Computed values

rev-vdW-DF2//r²SCAN+rVV10 run on clean W(110), reaction C8H20NSi* → CH2* + C7H18NSi* at a full inhibitor layer of (tert-butyl)(dimethylamino)dimethylsilane (bound by SiMe2(tBu)(NMe2) → SiC8H20N* + ½ H2; 2.0 per nm²), 1.48 nm² of surface per supercell (remark: r2SCAN+rVV10 missed its lab check on layers' densities and losses) finished: E_a = 0.45 eV
rev-vdW-DF2//r²SCAN+rVV10 run on bare TiN(100), tris(methylcyclopentadienyl)yttrium adsorbed on a full inhibitor layer of butanethiol (bound by BuSH → C4H9S* + ½ H2; 5.6 per nm²), 1.78 nm² cell (remark: not checked against measurements; its electronic state is in doubt; the reference layer relaxed to a lower form) finished: E_ads of the molecule (negative = bound) = -0.48 eV
r²SCAN+rVV10 run on amorphous SiO2 with 4.1 × 10¹⁴ F atoms/cm², reaction F* + Hf(NEtMe)4 → NEtMe* + HfF(NEtMe)3 (Hf(NEtMe)4 = tetrakis(ethylmethylamido)hafnium), 1.45 nm² of surface per supercell (remark: one patch of a glass that a learned potential made; the slab has a lower form) finished: final-state (FS) bond length of the new N–Si bond = 1.68 Å
transition-state theory on optB88-vdW//r²SCAN+rVV10 run on clean Cu(111), reaction [C4H7O2]* + HfCp(NMe2)3 → NMe2* + [C4H7O2]Hf(C5H5)(NMe2)2* (HfCp(NMe2)3 = (cyclopentadienyl)tris(dimethylamido)hafnium) at a full inhibitor layer of butanoic acid (bound by nPrCOOH → C4H7O2* + ½ H2; 6.1 per nm²), less one molecule per cell,, surface cell area 1.48 nm², p = 10 Pa (remark: not checked against measurements; a structure isn't fully relaxed; a surface atom is drawn up, over an unknown barrier; from a constrained structure, not a true saddle; with estimated vibrations) finished: log10 of the surface reaction rate constant relative to the adsorbed state, k in s⁻¹, T = 250 °C = -21.4
optB88-vdW//r²SCAN+rVV10 run on amorphous HfO2 with 6.7 × 10¹⁴ F atoms/cm², reaction Hf(MeCp)2Me(OMe) → Hf(MeCp)2(OMe)* + Me* (Hf(MeCp)2Me(OMe) = methoxo(methyl)bis(methylcyclopentadienyl)hafnium), 1.19 nm² of surface per supercell (remark: r2SCAN+rVV10 missed its lab check on barriers; a lower path may exist; crowded by its periodic images; one patch of a glass that a learned potential made; the slab has a lower form) finished: activation barrier from the adsorbed state = 1.00 eV, TS energy relative to separated reactants = -1.02 eV
optB88-vdW//r²SCAN+rVV10 run on bare Ru(0001), bis(2,4-dimethylpentadienyl)ruthenium adsorbed on a full inhibitor layer of (dimethylamino)trimethylsilane (bound by SiMe3(NMe2) → SiC5H14N* + ½ H2; 1.9 per nm²), 1.57 nm² cell (remark: not checked against measurements) finished: E_ads of the molecule (negative = bound) = -0.85 eV